Computed values

ScVCl8 (P2), on the lattice of ScNbCl8 by PBE -> CBM effective mass 3.02 m0
Ga2AlAs3 (#44), -0.8% uniaxial strain along [010] by PBE -> CBM effective mass 0.05 m0
BaPbSn2O6 (#123) by r²SCAN -> CBM effective mass 0.25 m0
Zn7S4Se3 (R3m), +1.6% biaxial strain in the (0001) plane by mBJ -> CBM effective mass 0.24 m0
Li2Cu2NCl (#71), +1.5% biaxial strain in the (010) plane, other dimensions held by PBE (remark: doubtful) -> CBM effective mass 0.66 m0
wurtzite cadmium telluride (#186) by WC -> CBM effective mass 0.06 m0 [observed: CdTe (zincblende, F-43m): electron mass 0.1 m_e]
ScZnGaO4 (#160), on the lattice of ScZnAlO4 by LDA -> CBM effective mass 0.37 m0
Cs4ClBr3 (Cmmm), -1% biaxial strain in the (001) plane by PBE+D4 -> CBM effective mass 0.33 m0
GeSi2 (#119), +1% uniaxial strain along [001] by PBEsol -> CBM effective mass 0.27 m0
BaSrHf2O6 (#123), +1% biaxial strain in the (100) plane by GLLB-SC -> CBM effective mass 0.56 m0
LaYSc2O6 (#6), at 1.5 GPa by SCAN (remark: doubtful) -> CBM effective mass 1.94 m0
MnPSe3 (R-3), +1.5% shear strain between [11-20] and [1-100] by rev-vdW-DF2 (remark: doubtful) -> CBM effective mass 2.19 m0